DFT results

[dielectric-dependent r²SCAN hybrid on r²SCAN geometries] GaAs (F-43m), Mn on Ga's site at the As core of the perfect 60° dislocation, Burgers vector 1/2⟨110⟩, line along ⟨110⟩, glide plane (111), core structure: glide set, with a 5/7 ring and a single period, one defect per 16.0 Å of line (remark: the same calculation in r2SCAN missed its lab check in Si; includes the potential of a charged line, which depends on the cell): Eb to the dislocation (q = -1, Eb > 0 attractive) = 0.61 eV
[HSE06 on r²SCAN geometries] C1 Si1 (P63mc, hexagonal), C vacancy at the C core of the vacancy-type Frank partial dislocation, 4H polytype, b = 1/4[0001], line direction ⟨11-20⟩, fault plane (0001), lowest-energy core found, one defect every 12.3 Å along the line (remark: the same calculation in r2SCAN missed its lab check in Si; may include the metastable core's own relaxation): defect–dislocation binding energy at midgap EF, q = 0 at the core and q = +2 in the bulk, positive for attraction = 4.37 eV, Eb to the dislocation (q = +2, Eb > 0 attractive) = 2.88 eV, Eb to the dislocation (q = +1, Eb > 0 attractive) = 3.88 eV, Eb to the dislocation (q = 0, Eb > 0 attractive) = 4.58 eV
[dielectric-dependent r²SCAN hybrid on r²SCAN geometries] In1 P1 (F-43m, cubic), P vacancy sitting at the P core of the perfect 60° dislocation, Burgers vector 1/2⟨110⟩, line along ⟨110⟩, glide plane (111), core structure: glide set, with a 5/7 ring and a single period, one defect per 16.7 Å of line (remark: the same calculation in r2SCAN missed its lab check in Si; includes the potential of a charged line, which depends on the cell): Eb to the dislocation (q = +1, Eb > 0 attractive) = 2.19 eV
[r²SCAN] Si (Fd-3m, cubic), Nb substituting for Si at the interstitial-type Frank partial, Burgers vector 1/3⟨111⟩, line along ⟨110⟩, fault plane (111), core structure: 5/7 ring, with every atom fourfold, one defect per 15.4 Å of line (remark: this method missed its lab check): Eb to the dislocation (q = 0, Eb > 0 attractive) = 2.17 eV
[dielectric-dependent r²SCAN hybrid on r²SCAN geometries] Ga1 N1 (P63mc, hexagonal), interstitial Cu at the threading screw (c-type) dislocation, b = [0001], line direction [0001], lowest-energy core found, one defect every 10.4 Å along the line (remark: the same calculation in r2SCAN missed its lab check in Si): Eb to the dislocation (q = +1, Eb > 0 attractive) = 3.34 eV